dissociation of gaseous Co(SiCl3)(CO)4 into Co(CO)4 and SiCl3 by B2GP-PLYP-D3(BJ)//ωB97X-D3(BJ) (remark: not checked against measurements; the double hybrid and the other functionals disagree; spin-contaminated) => dissociation energy at 0 K 4.38 eV
WF6 on alpha-cristobalite SiO2(101) bearing 4.9 surface F per nm², adsorbed as the whole molecule, 0.61 per square nanometre by r2SCAN+rVV10 => min. nonbonded d(F···Si), F in adsorbate, Si in surface 3.21 Å, largest Δr(W–F) upon adsorption 0.014 Å
a-InGaZnO (In:Ga:Zn = 1:3:2), Ga atom (neighbours O at 1.85, 1.86, 1.86 and 1.91 Å; nearest metal In at 3.12 Å; 4.57 Å from the defect) at an O vacancy (charge +1; the missing O was bonded to 2 In and 2 Zn; nearest metals In at 2.0 Å, Zn at 2.1 Å, Zn at 2.3 Å, In at 2.8 Å and Zn at 3.2 Å) by HSE06 on r2SCAN geometries (remark: a learned potential made the glass; this form is never the stable one in HSE06) => l = 0 component of the spin population in the atom's PAW augmentation sphere 0.007 electrons, on-site p spin magnetisation within the PAW radius 0.008 electrons, spin-up minus spin-down d occupation in the atom's PAW sphere 0.001 electrons
4H-SiC(000-1) with bilayer-height steps and H termination away from the reaction site, reaction C3H8(g) → CH(CH3)2* + H* (dissociative adsorption; CH(CH3)2 goes to the Si atom and H to the C atom) at an atom of a step's edge and the lower terrace's nearest (bare Si and bare C), surface supercell of 2.62 nm² by r2SCAN+rVV10 => transition-state Bader charge of the reacting Si atom 2.68 e, transition-state Bader charge of the reacting H atom 0.21 e